Calculated properties

| Formula | Symmetry | Functional | Remark | Formation energy [eV/atom] |
|---|---|---|---|---|
| Au3Pd2In | P-6m2 | PBEsol | - | -0.13 |
| ZnAg2GeTe4 | I-42m | PET-OMat-S (machine-learned potential) | - | -0.17 |
| MgKP | P4/nmm | PBEsol | - | -0.66 |
| ordered Hf0.5Zr0.5O | P321 | HSE06 | - | -2.72 |
| WTa2CB2 | Amm2 | OFR2 | doubtful: it includes the strain energy of another functional's geometry | 0.01 |
| In6P5As | P-4m2 | r²SCAN | - | -0.38 |
| Ti4MoS5Se5 | P3m1 | optB88-vdW | doubtful: it includes the strain energy of another functional's geometry | -1.19 |
| AlGaYAs3 | C2221 | r²SCAN | - | -0.67 |
| Mo4C | I41/amd | PET-OMat-S (machine-learned potential) | - | 0.23 |
| rubidium hexachlorozirconate | R-3 | r²SCAN | doubtful: it includes the strain energy of another functional's geometry | -2.29 |
| RbSbTe2 | R3m | r²SCAN+D4 | - | -0.59 |
| InB4P5 | R3m | LDA | - | -0.24 |
| NbZr2N3 | Immm | vdW-DF-C09 | - | -2.00 |
| Mo2V2SSe7 | P3m1 | HSE06 | doubtful: it includes the strain energy of another functional's geometry | -0.83 |
| RbLiZnTe2 | P3m1 | optB86b-vdW | - | -0.83 |
| Na4BeAs2 | R-3m | r²SCAN | - | -0.53 |
| Rb2SeI4 | I4/mmm | r²SCAN | - | -1.12 |
| VMo4 | R-3m | RPA@r²SCAN | - | -0.11 |
| SnOsNbLi | F-43m | PBEsol | - | -0.32 |
| CuAgCa | P4/nmm | r²SCAN | - | -0.10 |
| AlGa4P2Sb3 | R3m | r²SCAN | - | -0.30 |
| BaTe3 | P-421m | PET-MAD-S 1.6 (machine-learned potential) | - | -1.07 |
| GaInZnS3Te | P1 | WC | - | -0.60 |
| ordered Ta2Si0.75Ge0.25 | P422 | MACE-MPA-0 (machine-learned potential) | - | -0.50 |